Computed values

Calculations on a Ga atom (bonded to 4 O; 3.09 Å from the defect) at interstitial H (charge +1; as a hydroxyl; nearest metals Zn at 2.5 Å, Zn at 2.7 Å, Zn at 2.8 Å, Ga at 2.8 Å and Ga at 3.1 Å) in a-Ga-Zn-O (cation ratio Ga:Zn = 1:2) with HSE06 on r2SCAN geometries (remark: such values missed their lab check; a learned potential made the glass; includes a lasting rearrangement of the glass) yield a ⁷¹Ga quadrupolar coupling constant C_Q of -17.4 MHz.
With DFT-r2SCAN, we obtain for a Ga atom (bonded to 5 O; 4.00 Å from the defect) at interstitial H (charge -1; as H on metal; nearest metals Ga at 1.6 Å, Ga at 2.5 Å, Ga at 2.6 Å, Ga at 2.8 Å and Ga at 3.7 Å) in amorphous Ga2O3 (remark: such values missed their lab check; a learned potential made the glass; usually not the lowest form at this charge; includes a lasting rearrangement of the glass) a ⁷¹Ga quadrupolar coupling constant C_Q of 18.3 MHz and a quadrupole asymmetry parameter η of 0.77.
Calculations on a Ga atom (bonded to 4 O; 3.44 Å from the defect) at an O vacancy holding one H (charge +1; as H on metal; the missing O was bonded to 3 In and 1 Zn; nearest metals Zn at 1.9 Å, In at 2.0 Å, In at 2.4 Å, In at 2.4 Å and Ga at 3.5 Å) in amorphous InGaZnO4 with HSE06 on r2SCAN geometries (remark: such values missed their lab check; a learned potential made the glass) yield a ⁷¹Ga quadrupolar coupling constant C_Q of 12.4 MHz.
Calculations on a Ga atom (bonded to 4 O; 3.39 Å from the defect) at an O vacancy (charge +2; the missing O was bonded to 3 Ga; nearest metals Ga at 2.1 Å, Ga at 2.6 Å, Ga at 2.7 Å, Ga at 3.1 Å and Ga at 3.4 Å) in a-In-Ga-O (cation ratio In:Ga = 1:5) with HSE06 on r2SCAN geometries (remark: such values missed their lab check; a learned potential made the glass; includes a lasting rearrangement of the glass) yield a ⁷¹Ga quadrupolar coupling constant C_Q of 16.0 MHz.
Calculations on a Ga atom (bonded to 5 O at 1.86 to 2.08 Å) in amorphous In-Ga-Zn-O (In:Ga:Zn = 1:3:2) (defect-free, quenched sample 5) with LAK on r2SCAN geometries (remark: such values missed their lab check; a learned potential made the glass) yield a ⁷¹Ga quadrupolar coupling constant C_Q of 11.9 MHz.
With DFT-r2SCAN, we obtain for a Ga atom (bonded to 4 O; to 5 O without the defect; 2.25 Å from the defect) at an O vacancy holding one H (charge +1; as H on metal; the missing O was bonded to 2 In and 2 Ga; nearest metals Ga at 2.0 Å, In at 2.1 Å, Ga at 2.3 Å, In at 2.7 Å and Ga at 3.3 Å) in a-In-Ga-O (cation ratio In:Ga = 3:1) (remark: such values missed their lab check; a learned potential made the glass) a ⁷¹Ga quadrupolar coupling constant C_Q of 35.6 MHz and a quadrupole asymmetry parameter η of 0.76.
Calculations on a Ga atom (neighbours O at 1.85, 1.85 and 1.89 Å; H at 1.60 Å; nearest metal Zn at 2.89 Å; 1.6 Å from the defect) at interstitial H (charge -1; as H on metal; nearest metals Ga at 1.6 Å, Zn at 2.0 Å, In at 2.7 Å, Zn at 3.0 Å and Zn at 3.3 Å) in amorphous In-Ga-Zn-O (In:Ga:Zn = 4:2:3) with DFT-r2SCAN (remark: such values missed their lab check; a learned potential made the glass; usually not the lowest form at this charge; the sign means little, as η is near 1) yield a ⁷¹Ga quadrupolar coupling constant C_Q of 26.4 MHz and a quadrupole asymmetry parameter η of 0.92.
Calculations on a Ga atom (with a share of the trapped electrons; neighbours O at 1.88, 2.01 and 2.04 Å; nearest metal Ga at 2.52 Å; 1.55 Å from the defect) at an O vacancy (charge 0; the missing O was bonded to 3 Ga; nearest metals Ga at 1.5 Å, Ga at 1.7 Å, Ga at 2.6 Å, Ga at 3.4 Å and Zn at 3.4 Å) in amorphous In-Ga-Zn-O (In:Ga:Zn = 1:2:1) with HSE06 on r2SCAN geometries (remark: such values missed their lab check; a learned potential made the glass) yield a ⁷¹Ga quadrupolar coupling constant C_Q of 25.2 MHz and a quadrupole asymmetry parameter η of 0.77.